DFT results

With harmonic transition-state theory on optB88-vdW//rev-vdW-DF2, we obtain for the reaction NH3* → NH2* + H* on Ru(10-11) (remark: the same calculation in rev-vdW-DF2 missed its lab check on barriers) a decadic logarithm of the forward rate coefficient in s⁻¹ at 200 °C of 3.6, a decadic logarithm of the forward rate coefficient in s⁻¹ at 300 °C of 5.0, a decadic logarithm of the forward rate coefficient in s⁻¹ at 400 °C of 6.1, a log10(k$_{rev}$/s⁻¹) at 300 °C, per site at unit coverages of 1.6 and a common logarithm of the reaction probability per molecule striking the surface from the gas at 300 °C of -0.3.
With harmonic transition-state theory on optB88-vdW//rev-vdW-DF2, we obtain for AlI$_4$(ads) → AlI$_3$(ads) + I(ads) on Al$_3$Sc(111) with mixed Al/Sc termination (remark: the same calculation in rev-vdW-DF2 missed its lab check on barriers; further bonds break past the saddle) a decadic logarithm of the forward rate coefficient in s⁻¹ at 200 °C of 9.8, a decadic logarithm of the forward rate coefficient in s⁻¹ at 300 °C of 10.2, a decadic logarithm of the forward rate coefficient in s⁻¹ at 400 °C of 10.6 and a log10(k$_{rev}$/s⁻¹) at 300 °C, per site at unit coverages of 1.3.
With harmonic transition-state theory on r²SCAN+rVV10//rev-vdW-DF2, we obtain for the reaction SiOCH(CH3)2* → CH3CH(CH3)O* + Si* on Si-terminated C49-TiSi2(021) (axes a < c < b) (remark: the same calculation in rev-vdW-DF2 missed its lab check on barriers) a decadic logarithm of the forward rate coefficient in s⁻¹ at 200 °C of 1.9, a decadic logarithm of the forward rate coefficient in s⁻¹ at 300 °C of 3.8, a decadic logarithm of the forward rate coefficient in s⁻¹ at 400 °C of 5.1 and a log10(k$_{rev}$/s⁻¹) at 300 °C, per site at unit coverages of 1.4.
Calculations on the reaction Ti(CH3CH(CH2)CH3)Cl3* → TiCl3* + CH3CH(CH2)CH3* on Al-terminated Al3Ti(110) with harmonic transition-state theory on rev-vdW-DF2 (remark: this method missed its lab check on barriers) yield a decadic logarithm of the forward rate coefficient in s⁻¹ at 200 °C of 7.9, a decadic logarithm of the forward rate coefficient in s⁻¹ at 300 °C of 9.0, a decadic logarithm of the forward rate coefficient in s⁻¹ at 400 °C of 9.7 and a log10(k$_{rev}$/s⁻¹) at 300 °C, per site at unit coverages of 9.9.
With harmonic transition-state theory on rev-vdW-DF2, we obtain for the reaction Hf(N(CH3)2)(NH3)* → Hf(N(CH3)2)* + NH3* on Hf/N-terminated HfN(100) (remark: this method missed its lab check on barriers; the program warned about an electronic state) a decadic logarithm of the forward rate coefficient in s⁻¹ at 200 °C of 2.9, a decadic logarithm of the forward rate coefficient in s⁻¹ at 300 °C of 4.5, a decadic logarithm of the forward rate coefficient in s⁻¹ at 400 °C of 5.7 and a log10(k$_{rev}$/s⁻¹) at 300 °C, per site at unit coverages of 6.0.
With harmonic transition-state theory on rev-vdW-DF2, we obtain for the H-transfer step from adsorbed CHCHO to the Mo(321) surface, CHCHO* → CCHO* + H* (remark: this method missed its lab check on barriers) a decadic logarithm of the forward rate coefficient in s⁻¹ at 200 °C of 10.4, a decadic logarithm of the forward rate coefficient in s⁻¹ at 300 °C of 10.9, a decadic logarithm of the forward rate coefficient in s⁻¹ at 400 °C of 11.2 and a log10(k$_{rev}$/s⁻¹) at 300 °C, per site at unit coverages of 4.1.
Calculations on CHCCH* → CHC* + CH* on Rh(211) with harmonic transition-state theory on optB88-vdW//rev-vdW-DF2 (remark: the same calculation in rev-vdW-DF2 missed its lab check on barriers; DFT didn't follow the whole path) yield a decadic logarithm of the forward rate coefficient in s⁻¹ at 200 °C of 5.4, a decadic logarithm of the forward rate coefficient in s⁻¹ at 300 °C of 6.7, a decadic logarithm of the forward rate coefficient in s⁻¹ at 400 °C of 7.7 and a log10(k$_{rev}$/s⁻¹) at 300 °C, per site at unit coverages of 1.3.
Calculations on loss of one H atom from adsorbed CH$_2$CC to the surface, forming CHCC* and H*, on Si-terminated NiSi$_2$(111) with harmonic transition-state theory on optB88-vdW//rev-vdW-DF2 (remark: the same calculation in rev-vdW-DF2 missed its lab check on barriers) yield a decadic logarithm of the forward rate coefficient in s⁻¹ at 200 °C of -2.4, a decadic logarithm of the forward rate coefficient in s⁻¹ at 300 °C of 0.3, a decadic logarithm of the forward rate coefficient in s⁻¹ at 400 °C of 2.2 and a log10(k$_{rev}$/s⁻¹) at 300 °C, per site at unit coverages of 4.0.